- Ga5AuLa (space group P4/mmm, no. 123): WC density of states within about 0.4 eV of the Fermi energy 0.407 states/eV per atom
- Ti2Mo3Si4 (space group P21/c): MS1 density of states within about 0.4 eV of the Fermi energy 0.644 states/eV per atom
- Ge3Si3C4 (space group Imm2, no. 44), In_Ge defect (site 1 of 3), sublattice concentration 1/15: GFN1-xTB (tight binding) density of states within about 0.4 eV of the Fermi energy 0.127 states/eV per atom
- Ir3Ba2O8 (space group C2/m, no. 12): HSEsol (remark: doubtful: the average over energy may be far from the value at the Fermi level itself, and can even change the other way) density of states within about 0.4 eV of the Fermi energy 0.218 states/eV per atom
- In3AuPd12 (space group P4/mmm, no. 123), Pb_In defect (site 2 of 2), sublattice concentration 1/6: DFT-PBEsol density of states within about 0.4 eV of the Fermi energy 0.803 states/eV per atom
- Al6Cu2IrRu3 (space group P4mm, no. 99), Cu_Ir^0 defect, supercell of 48 atoms: vdW-DF2 density of states within about 0.4 eV of the Fermi energy 0.444 states/eV per atom
- Y4N3 (space group Pm-3m, no. 221): DFT-HSE06 density of states within about 0.4 eV of the Fermi energy 0.288 states/eV per atom
- TiV2Co9 (space group P4/mmm), neutral Co vacancy (site 1 of 4), 48-atom cell: DFT-r2SCAN density of states within about 0.4 eV of the Fermi energy 0.969 states/eV per atom
- GaInNAs (space group Cm, no. 8), O_i^0 defect, supercell of 32 atoms: r2SCAN+D4 density of states within about 0.4 eV of the Fermi energy 0.096 states/eV per atom
- Hf2Ir (space group I4/mcm), Ag substituting for Ir, 12.5% Ag: DFT-r2SCAN density of states within about 0.4 eV of the Fermi energy 0.907 states/eV per atom
- Pt2IrY3Mg3 (space group P31m, no. 157), V_Mg^0 defect, supercell of 27 atoms: r2SCAN+rVV10 density of states within about 0.4 eV of the Fermi energy 0.597 states/eV per atom
- Mg4Pd3In (space group P4/mmm): rVV10 density of states within about 0.4 eV of the Fermi energy 0.340 states/eV per atom
- Ru6NiAl7 (space group R-3), Sn substituting for Al (next to 2 Ni and 6 Ru), 1 in 14: DFT-PBEsol density of states within about 0.4 eV of the Fermi energy 0.659 states/eV per atom
- Mo3TaSe7Te (space group P1, no. 1), P_Se defect (site 1 of 7), sublattice concentration 1/14: optB88-vdW density of states within about 0.4 eV of the Fermi energy 0.415 states/eV per atom
- Cu2TiGe (space group P4/mmm, no. 123), B_i^0 defect, supercell of 32 atoms: DFT-PBEsol density of states within about 0.4 eV of the Fermi energy 0.500 states/eV per atom
- Cu2Ni3La (space group P6/mmm, no. 191), V_Cu^0 defect, supercell of 36 atoms: DFT-PBEsol density of states within about 0.4 eV of the Fermi energy 0.699 states/eV per atom
- Zn14AgHf (space group Amm2, no. 38): HSE12 density of states within about 0.4 eV of the Fermi energy 0.231 states/eV per atom
- TaTiC (space group P3m1, no. 156), V_C^0 defect, supercell of 27 atoms: DFT-r2SCAN density of states within about 0.4 eV of the Fermi energy 0.678 states/eV per atom
- Nb2AlC MAX phase (space group P63/mmc): optB88-vdW density of states within about 0.4 eV of the Fermi energy 0.370 states/eV per atom
- Mg9Ca2Ba (space group C2/m, no. 12), Sn_Mg defect (site 2 of 3), sublattice concentration 1/27: DFT-HSE06 density of states within about 0.4 eV of the Fermi energy 0.500 states/eV per atom
- InLa4Cl5 (space group P-1, no. 2): DFT-r2SCAN density of states within about 0.4 eV of the Fermi energy 0.504 states/eV per atom
- Ni3CoFe (space group P3m1, no. 156), Ga_Ni defect (site 6 of 6), Ga doping level: 16.7%: MS-B86bl density of states within about 0.4 eV of the Fermi energy 0.915 states/eV per atom, spin polarization P close to the Fermi level -54.19 %, net μ_spin per cell 11.61 μ_B, maximum local spin moment 2.688 μ_B
- Heusler AlRu2Nb, Li_Nb defect, sublattice concentration 1/8: r2SCAN+SOC density of states within about 0.4 eV of the Fermi energy 0.412 states/eV per atom
- Pd6InSb (space group P-6m2), neutral Pd vacancy (site 1 of 2), 24-atom cell: DFT-HSE06 density of states within about 0.4 eV of the Fermi energy 0.305 states/eV per atom
- Sn2Rh (space group I4/mcm, no. 140), Si_Rh defect, sublattice concentration 1/8: WC density of states within about 0.4 eV of the Fermi energy 0.444 states/eV per atom
- MoTiSiGe (space group Pmm2, no. 25): HISS density of states within about 0.4 eV of the Fermi energy 0.420 states/eV per atom
- Zr8C4O (space group P-4m2, no. 115), Zr_i^0 defect, supercell of 26 atoms: MVS density of states within about 0.4 eV of the Fermi energy 0.509 states/eV per atom
- Ag5Ca (space group F-43m, no. 216): AM05 density of states within about 0.4 eV of the Fermi energy 0.389 states/eV per atom
- SrLaSi3 (space group Cmcm), neutral Si interstitial, 30-atom cell: DFT-r2SCAN density of states within about 0.4 eV of the Fermi energy 0.479 states/eV per atom
- AlAu2Sr2 (space group Fdd2, no. 43), O_i^0 defect, supercell of 30 atoms: HSE12s density of states within about 0.4 eV of the Fermi energy 0.439 states/eV per atom
- Al2La3 (space group P4/mbm, no. 127), Zr_La defect (6-fold site), sublattice concentration 1/18: SCAN+rVV10 density of states within about 0.4 eV of the Fermi energy 1.118 states/eV per atom
- TiZrSe2Te2 (space group P3m1, no. 156), V_Te^0 defect (next to 3 Zr), supercell of 24 atoms: DFT (LDA) density of states within about 0.4 eV of the Fermi energy 0.588 states/eV per atom